Computed values

Q: What does GGA-PBEsol give for cerium oxytelluride (Ce2O2Te) (space group #164)?
A: The formation energy per atom is -2.80 eV/atom.

Q: What does LDA give for NaKAuP (space group #40)?
A: The formation energy per atom is -0.46 eV/atom.

Task: estimate the LAK result for Ta2V2Si4SbP3 (space group #107) (remark: doubtful: it includes the strain energy of another functional's geometry).
Answer: formation energy per atom -0.31 eV/atom

Task: estimate the r²SCAN result for BaRuAs (space group #129).
Answer: formation energy per atom -0.78 eV/atom

Q: What does TM give for MgAl3O (space group #221)?
A: The formation energy per atom is -0.27 eV/atom.

Q: What does r²SCAN give for BaPtZnAl2 (space group #107)?
A: The formation energy per atom is -0.62 eV/atom.

Q: What does GGA-PBEsol give for Ti4AlAg3 (space group I4/mmm)?
A: The formation energy per atom is -0.07 eV/atom.

Q: What does LAK give for BeOsSi (space group I4mm)?
A: The formation energy per atom is -0.50 eV/atom.

Task: estimate the HSE06+D3(BJ) result for ZrPtSTeSe2 (space group Cm) (remark: doubtful: it includes the strain energy of another functional's geometry).
Answer: formation energy per atom -0.88 eV/atom

Q: What does GGA-PBEsol give for Cu4SnGeS6 (space group #8)?
A: The formation energy per atom is -0.37 eV/atom.

Q: What does HSE give for MnZnSe2 (space group R-3m) (remark: not the ground state)?
A: The formation energy per atom is -0.77 eV/atom.

Task: estimate the LDA result for TiFeIrZn (space group #216).
Answer: formation energy per atom -0.45 eV/atom

Task: estimate the GGA-PBEsol result for SSe2 (space group P41212).
Answer: formation energy per atom 0.24 eV/atom

Task: estimate the HSE result for Rb2KInBr4 (space group #10).
Answer: formation energy per atom -1.63 eV/atom

Q: What does r²SCAN give for V4Co4SiGe3 (space group #215)?
A: The formation energy per atom is -0.42 eV/atom.

Task: estimate the HSE result for GaB3N4 (space group #215).
Answer: formation energy per atom -0.75 eV/atom

Task: estimate the LDA result for ZrTeHI (space group #160).
Answer: formation energy per atom -1.11 eV/atom

Task: estimate the r²SCAN+rVV10+SOC result for HfSeTe (space group #12) (remark: doubtful: it includes the strain energy of another functional's geometry).
Answer: formation energy per atom -1.25 eV/atom

Task: estimate the r²SCAN result for W3CrSi2C6 (space group P3m1).
Answer: formation energy per atom 0.30 eV/atom

Q: What does HSE give for Ti2VC2Si (space group P63mc) (remark: doubtful: it includes the strain energy of another functional's geometry)?
A: The formation energy per atom is -0.87 eV/atom.

Q: What does MS-B86bl give for CoNiCu2 (space group #119)?
A: The formation energy per atom is 0.12 eV/atom.

Q: What does WC give for Al3P2Sb (space group #115) (remark: doubtful: it includes the strain energy of another functional's geometry)?
A: The formation energy per atom is -0.39 eV/atom.

Task: estimate the GGA-PBEsol result for NaGeP (space group #156).
Answer: formation energy per atom -0.28 eV/atom

Q: What does GGA-PBEsol give for Pb3Ge11 (space group #160)?
A: The formation energy per atom is 0.18 eV/atom.